- glaserite-type Mo<sub>2</sub>NaK<sub>3</sub>O<sub>8</sub> (#164): r2SCAN absolute value of eQV_zz/h at the molybdenum nucleus 2.81 MHz, Mo NQR frequency ν<sub>NQR</sub> (highest line) 0.842 MHz
- VLa<sub>2</sub>LiO<sub>6</sub> (#2): r2SCAN absolute value of eQV_zz/h at the vanadium nucleus 5.19 MHz, V NQR frequency ν<sub>NQR</sub> (highest line) 1.09 MHz
- Zr2TaAu (Pmmm): r2SCAN absolute value of eQV_zz/h at the tantalum nucleus 1972 MHz, Ta NQR frequency ν<sub>NQR</sub> (highest line) 408 MHz
- BiCdSrBaSb (#36): r²SCAN+rVV10 absolute value of eQV_zz/h at the bismuth nucleus 494 MHz, Bi NQR frequency ν<sub>NQR</sub> (highest line) 77.7 MHz, principal EFG component V<sub>zz</sub> at the Sb site -19.7 ×10²¹ V/m², EFG asymmetry (Sb) 0.61, absolute value of eQV_zz/h at the antimony nucleus 258 MHz, Sb NQR frequency ν<sub>NQR</sub> (highest line) 72.8 MHz
- FrRhS<sub>2</sub>O<sub>8</sub> (#2): r2SCAN absolute value of eQV_zz/h at the sulfur nucleus 4.01 MHz, S NQR frequency ν<sub>NQR</sub> (highest line) 2.01 MHz
- AlZn<sub>3</sub>Pd<sub>4</sub>Sr<sub>2</sub> (#115): r2SCAN absolute value of eQV_zz/h at the aluminum nucleus 0.544 MHz, Al NQR frequency ν<sub>NQR</sub> (highest line) 0.163 MHz
- ZnCu<sub>3</sub>Zr (#11): r2SCAN absolute value of eQV_zz/h at the zinc nucleus 4.22 MHz, Zn NQR frequency ν<sub>NQR</sub> (highest line) 1.17 MHz
- C<sub>16</sub>H<sub>9</sub>CrMnO<sub>7</sub> (#2): r²SCAN+rVV10 absolute value of eQV_zz/h at the manganese nucleus 27.8 MHz, Mn NQR frequency ν<sub>NQR</sub> (highest line) 8.31 MHz
- Zn<sub>12</sub>RuMg<sub>6</sub> (#148): r2SCAN absolute value of eQV_zz/h at the ruthenium nucleus 53.2 MHz, Ru NQR frequency ν<sub>NQR</sub> (highest line) 15.9 MHz
- AlRuY<sub>4</sub> (#15): r2SCAN absolute value of eQV_zz/h at the aluminum nucleus 8.27 MHz, Al NQR frequency ν<sub>NQR</sub> (highest line) 2.43 MHz
- CuLu<sub>2</sub>CsS<sub>4</sub> (#63): r2SCAN absolute value of eQV_zz/h at the lutetium nucleus 292 MHz, Lu NQR frequency ν<sub>NQR</sub> (highest line) 61.1 MHz, principal EFG component V<sub>zz</sub> at the Cu site -3.40 ×10²¹ V/m², EFG asymmetry (Cu) 0.45, absolute value of eQV_zz/h at the copper nucleus 18.1 MHz, Cu NQR frequency ν<sub>NQR</sub> (highest line) 9.33 MHz
- C<sub>8</sub>H<sub>12</sub>N<sub>6</sub>NiO<sub>2</sub>S<sub>2</sub> (#14): r²SCAN+rVV10 absolute value of eQV_zz/h at the oxygen nucleus 10.4 MHz, O NQR frequency ν<sub>NQR</sub> (highest line) 3.07 MHz, principal EFG component V<sub>zz</sub> at the S site -20.3 ×10²¹ V/m², EFG asymmetry (S) 0.36, absolute value of eQV_zz/h at the sulfur nucleus 34.1 MHz, S NQR frequency ν<sub>NQR</sub> (highest line) 17.4 MHz
- C20H20AgF6N4P (I-4): r²SCAN+rVV10 absolute value of eQV_zz/h at the nitrogen nucleus 3.87 MHz, N NQR frequency ν<sub>NQR</sub> (highest line) 3.20 MHz
- Al<sub>4</sub>MnSr (#51): r2SCAN absolute value of eQV_zz/h at the manganese nucleus 18.2 MHz, Mn NQR frequency ν<sub>NQR</sub> (highest line) 4.87 MHz
- CuCaSb (#194): r2SCAN absolute value of eQV_zz/h at the copper nucleus 38.6 MHz, Cu NQR frequency ν<sub>NQR</sub> (highest line) 19.3 MHz, principal EFG component V<sub>zz</sub> at the Sb site -4.96 ×10²¹ V/m², EFG asymmetry (Sb) 0.00, absolute value of eQV_zz/h at the antimony nucleus 65.1 MHz, Sb NQR frequency ν<sub>NQR</sub> (highest line) 19.5 MHz
- RhTcLaSi<sub>2</sub> (#119): r2SCAN absolute value of eQV_zz/h at the technetium nucleus 21.9 MHz, Tc NQR frequency ν<sub>NQR</sub> (highest line) 3.65 MHz, principal EFG component V<sub>zz</sub> at the Rh site 5.68 ×10²¹ V/m², EFG asymmetry (Rh) 0.00, principal EFG component V<sub>zz</sub> at the Si site 3.13 ×10²¹ V/m², EFG asymmetry (Si) 0.86
- BiAl2Pd9 (P4/mmm): r2SCAN absolute value of eQV_zz/h at the bismuth nucleus 128 MHz, Bi NQR frequency ν<sub>NQR</sub> (highest line) 21.3 MHz
- MoVEu<sub>2</sub>O<sub>6</sub> (#2): r²SCAN+U absolute value of eQV_zz/h at the molybdenum nucleus 4.20 MHz, Mo NQR frequency ν<sub>NQR</sub> (highest line) 1.22 MHz
- SrMgTe2 (Pnma): r²SCAN+rVV10 absolute value of eQV_zz/h at the magnesium nucleus 4.05 MHz, Mg NQR frequency ν<sub>NQR</sub> (highest line) 1.08 MHz
- chalcopyrite ZnGeSb<sub>2</sub> (#122): r²SCAN+rVV10 absolute value of eQV_zz/h at the germanium nucleus 1.95 MHz, Ge NQR frequency ν<sub>NQR</sub> (highest line) 0.324 MHz, principal EFG component V<sub>zz</sub> at the Sb site -28.4 ×10²¹ V/m², EFG asymmetry (Sb) 0.68, absolute value of eQV_zz/h at the antimony nucleus 373 MHz, Sb NQR frequency ν<sub>NQR</sub> (highest line) 104 MHz
- Al<sub>2</sub>IrCo (#123): r2SCAN absolute value of eQV_zz/h at the aluminum nucleus 0.377 MHz, Al NQR frequency ν<sub>NQR</sub> (highest line) 0.113 MHz
- Cr<sub>2</sub>BaAsO<sub>10</sub> (#2): r2SCAN absolute value of eQV_zz/h at the arsenic nucleus 99.4 MHz, As NQR frequency ν<sub>NQR</sub> (highest line) 52.3 MHz
- Ni<sub>2</sub>B (#140): r2SCAN absolute value of eQV_zz/h at the boron nucleus 0.785 MHz, B NQR frequency ν<sub>NQR</sub> (highest line) 0.392 MHz
- InMgF<sub>3</sub> (#12): r²SCAN+rVV10 absolute value of eQV_zz/h at the indium nucleus 260 MHz, In NQR frequency ν<sub>NQR</sub> (highest line) 43.2 MHz
- Sc2ZrAu3 (P2/m): r2SCAN absolute value of eQV_zz/h at the zirconium nucleus 12.9 MHz, Zr NQR frequency ν<sub>NQR</sub> (highest line) 3.77 MHz
- K3LiPb3O8 (R-3m): r2SCAN absolute value of eQV_zz/h at the lithium nucleus 0.087 MHz, Li NQR frequency ν<sub>NQR</sub> (highest line) 0.043 MHz, principal EFG component V<sub>zz</sub> at the Pb site 29.6 ×10²¹ V/m², EFG asymmetry (Pb) 0.21
- Co<sub>2</sub>CaBaF<sub>8</sub> (#2): r²SCAN+U absolute value of eQV_zz/h at the calcium nucleus 2.08 MHz, Ca NQR frequency ν<sub>NQR</sub> (highest line) 0.411 MHz, principal EFG component V<sub>zz</sub> at the Co site -4.30 ×10²¹ V/m², EFG asymmetry (Co) 0.89, absolute value of eQV_zz/h at the cobalt nucleus 43.6 MHz, Co NQR frequency ν<sub>NQR</sub> (highest line) 8.55 MHz
- Zr<sub>2</sub>ScBa<sub>3</sub>O<sub>9</sub> (#164): r2SCAN absolute value of eQV_zz/h at the zirconium nucleus 0.178 MHz, Zr NQR frequency ν<sub>NQR</sub> (highest line) 0.053 MHz
- Ga<sub>2</sub>ZnTa (#119): r2SCAN absolute value of eQV_zz/h at the zinc nucleus 8.31 MHz, Zn NQR frequency ν<sub>NQR</sub> (highest line) 2.49 MHz
- InMgCeBr<sub>6</sub> (#163): r²SCAN+U absolute value of eQV_zz/h at the indium nucleus 12.5 MHz, In NQR frequency ν<sub>NQR</sub> (highest line) 2.09 MHz, principal EFG component V<sub>zz</sub> at the Br site -10.8 ×10²¹ V/m², EFG asymmetry (Br) 0.51, absolute value of eQV_zz/h at the bromine nucleus 80.4 MHz, Br NQR frequency ν<sub>NQR</sub> (highest line) 41.9 MHz
- ScNi5Sb (P4/mmm): r2SCAN absolute value of eQV_zz/h at the antimony nucleus 26.3 MHz, Sb NQR frequency ν<sub>NQR</sub> (highest line) 7.88 MHz
- InAu<sub>4</sub>PdSr (#119): r2SCAN absolute value of eQV_zz/h at the indium nucleus 227 MHz, In NQR frequency ν<sub>NQR</sub> (highest line) 37.9 MHz